Hf on W's site in amorphous WSi2 (mean over sites) was studied in r2SCAN (remark: not checked against measurements; a learned potential made the glass; other atoms move most in some hops; only 2 sites gave a value; sites were chosen for an easy hop of the host's atom), where its activation energy of the vacancy hop relative to W's own (barrier difference less binding) equals -1.59 eV.